Computed values

[HSE12s] niobium tungsten aluminum carbide (Nb3WAl2C2) (#156): volume per atom = 14.0 Å3/atom